Pb₄PdS₄ (lead palladium sulfide) (R3m) by rev-vdW-DF2 => formation energy -0.47 eV/atom
Sc₃SeTe (P6₃mc) by DFT (r2SCAN) => volume 23.8 Å³/atom
Nb₃W intermetallic (Cmmm), (021) slab by DFT (r2SCAN) => surface energy 2.62 J/m2
Cu₅ZnSi (copper zinc silicide) (P4/mmm) by DFT (r2SCAN) => magnetic moment 0.00 μB/atom
LiCaSnCl₅ (lithium calcium tin chloride) (P1) by r2SCAN+rVV10 => formation energy -1.96 eV/atom
BeAl₂O₄ (beryllium aluminum oxide) (R3̄), temperature: 300 by DFT (r2SCAN) => lattice thermal conductivity along c at 300 K by the Boltzmann equation in r2SCAN 49.80 W/(m K), ratio of the lattice thermal conductivity to the linear expansion at 300 K in r2SCAN 19.82 MW/m [measured: BeAl2O4 (alexandrite, Pnma): thermal conductivity 0.23 W/(cm K) (300 K)]
O₉P₂Sb₂Tl₂ (P1̄) by G0W0@r2SCAN (with r2SCAN's spin-orbit coupling added) => calculated least direct gap by G0W0 with spin-orbit coupling 4.79 eV, calculated excess of the least direct gap over the band gap by G0W0 with spin-orbit coupling 0.00 eV
TbSb₂ (terbium antimonide) (Cmce) by r2SCAN+rVV10 => formation energy -0.91 eV/atom